Calculated properties

Formula, Symmetry, System, Theory, Remark, Result, experimental value
CaMg4Zn, Pmma, -, r2SCAN meta-GGA, -, net spin moment 0.00 μ_B/atom, -
M-YNbO₄, -, -, r2SCAN meta-GGA, -, net spin moment 0.00 μ_B/atom, -
CaPd₂As, Pnma, -, DFT (PBEsol), -, average surface energy γ_avg of the Wulff particle 1.00 J/m²; area fraction of the dominant facet family in the Wulff shape 24 %; degree of flatness of the equilibrium particle shape 1.08; degree of elongation of the equilibrium particle shape 1.15; degree of sphericity of the equilibrium crystal habit 0.96; E_f of a 5 nm nanoparticle -0.688 eV per atom, -
Ta₈Sn, C2/m, -, r2SCAN meta-GGA, -, net spin moment 0.00 μ_B/atom, -
(210) Pt₂Cu surface, Pnma, -, r2SCAN meta-GGA, -, surface energy per unit area 1.73 J/m², -
Y₂CuGe₃, Fmmm, -, DFT (PBEsol), -, net spin moment 0.00 μ_B/atom, -
Tb₄CBi₂, I4/mmm, -, r2SCAN meta-GGA, -, degree of elongation of the equilibrium particle shape 1; degree of flatness of the equilibrium particle shape 1.682; area fraction of the dominant facet family in the Wulff shape 46 %; average surface energy γ_avg of the Wulff particle 0.69 J/m²; E_f of a 5 nm nanoparticle -0.657 eV per atom; degree of sphericity of the equilibrium crystal habit 0.84, -
Ta₂O₅, Pmmn, -, r2SCAN meta-GGA, -, formation energy per atom -3.08 eV per atom, "Ta2O5 (phase not stated): formation enthalpy -2047 kJ/mol, or -3.0308 eV/atom (298 K)"
TiWTc₂, Fm3̄m, -, r2SCAN meta-GGA, -, average formation energy E_f for a vacancy set 3.18 eV, -
CaNi4O6, Cmcm, -, r2SCAN meta-GGA, -, bulk modulus B 182 GPa, -
Al₂MoO₆, P4₂/mnm, -, r2SCAN meta-GGA, -, volume per atom 9.6 Å3/atom, -
(101) Cu₂SeBr surface, I4̄2d, -, r²SCAN+rVV10, -, surface energy per unit area 0.42 J/m², -
MnZrI6, P-31c, (11-23) surface, r²SCAN+rVV10, perhaps lowered by a distortion, surface energy per unit area 0.23 J/m², -
Ag₂RuBr₆, R3̄, -, r²SCAN+rVV10, -, calculated bandgap 0.00 eV, -
SrPd, Cmcm, -, DFT (PBEsol), -, formation energy per atom -0.55 eV per atom, -
K₂BaSnTe₄, I4̄2m, -, "the study of doping limits (r²SCAN+rVV10, against HSE06's band edges)", -, n-type Fermi-level limit below EC 0.71 eV; VBM-referenced Fermi energy at the hole-doping limit 0.47 eV, -